First-principles data

GaInBaO₄ (Imma, no. 74)
functional: r²SCAN
bulk modulus K: 129 GPa

RhScAs (Pnma, no. 62), (001) slab, 11.2 Å slab
functional: r²SCAN
work function φ: 3.45 eV

ordered Hg₀.₇₅Zn₀.₂₅Se (I-42m, no. 121), neutral mercury vacancy (VHg) (site 2 of 2), 32 atoms per supercell
functional: HSE06
computed largest gap near E_F: 0.676 eV
computed HOMO-LUMO gap: 0.000 eV

Ni₅Ge (C2/m, no. 12)
functional: HSE06
DOS within ~0.2 eV of E_F: 0.287 states/eV per atom
spin polarization near the Fermi level: -16.44 %
max. atomic spin moment m_s: 0.832 μ_B

SrPt3 (R-3m), neutral O interstitial, 36-atom cell
functional: r²SCAN
maximum displacement of a host atom from its unrelaxed position: 0.414 Å

Sc3GaO6 (Cmc21)
functional: HSE06
computed largest gap near E_F: 5.842 eV
computed HOMO-LUMO gap: 5.842 eV

Bi₂MgO₆ (P4₂/mnm, no. 136), niobium substitutional on bismuth (NbBi), substituted fraction x = 1/8
functional: HSE06
computed largest gap near E_F: 1.386 eV
computed HOMO-LUMO gap: 1.386 eV
measured: undoped Bi2MgO6 (trirutile, P42/mnm): band gap 1.61 eV

NbGe (P2₁3, no. 198), (001) slab, 7.6 Å slab
functional: r²SCAN
⟨d_NN⟩: 2.659 Å
film thickness (nucleus to nucleus): 5.991 Å
minimum interatomic distance: 2.625 Å

AlLiCs₂Cl₆ (Fm-3m, no. 225), lead substitutional on aluminum (PbAl), substituted fraction x = 1/4
functional: r²SCAN
unit-cell parameter a: 10.22 Å
average distance from the dopant site to its 6 nearest neighbors: 2.686 Å
ΔV/V (per-atom volumes): 4.149 %

Rb4GaI5 (I4), (100) surface, 16.9 Å film
functional: SG4
ionization potential (IP): 4.87 eV

PtPdGe (P3m1, no. 156), (11-20) slab, 8.1 Å slab
functional: r²SCAN
computed band gap E_g: 0.00 eV

Sn₂YMg (P4/mmm, no. 123)
functional: optB86b-vdW
DOS within ~0.4 eV of E_F: 0.500 states/eV per atom